Calculated properties

Crystal; Space group; Functional; Result
SrCePd2Sb2; P-3m1; r2SCAN+rVV10; Ce magnetic moment 0.91 μ_B
Na3Y2CrO6; C2/m; r2SCAN+U; Cr magnetic moment 2.52 μ_B
YZrSn; P4/nmm; r²SCAN; Zr magnetic moment 0.12 μ_B
Ca2LaAlN; P4/mmm; r²SCAN; "La magnetic moment 0.03 μ_B; Al magnetic moment 0.21 μ_B"
Ba2Ga; I4/mmm; r2SCAN+rVV10; Ga magnetic moment -0.06 μ_B
Ag2MnF6; P4_2/mnm; r2SCAN+U; "Ag magnetic moment -0.04 μ_B; Mn magnetic moment 2.64 μ_B"
Rh2IrPt6; P-1; r²SCAN; "Rh magnetic moment 0.94 μ_B; Ir magnetic moment 0.56 μ_B"
Cs3ThNp2Se6; C2/m; r2SCAN+rVV10; "Th magnetic moment 0.11 μ_B; Np magnetic moment 3.78 μ_B"
V4MoCr3; Pmmm; r²SCAN; Mo magnetic moment 0.22 μ_B
Na3Mn2ZrTe6; C2/m; r2SCAN+rVV10; "Mn magnetic moment 4.33 μ_B; Zr magnetic moment 0.11 μ_B"
Sc12In3Al; P4/mmm; r²SCAN; Al magnetic moment -0.07 μ_B
Cs2PuCl5; Pnma; r2SCAN+U; Pu magnetic moment 4.67 μ_B
Ni3Pt2Cu2; C2/m; r²SCAN; Pt magnetic moment 0.25 μ_B
Co3PtN; Pm-3m; r²SCAN; "Co magnetic moment 1.70 μ_B; Pt magnetic moment 0.30 μ_B; N magnetic moment 0.14 μ_B"
K2Pu2Cl7; Cmmm; r2SCAN+U; Pu magnetic moment 5.17 μ_B
AgHfF6; Fm-3m; r²SCAN; Ag magnetic moment 0.65 μ_B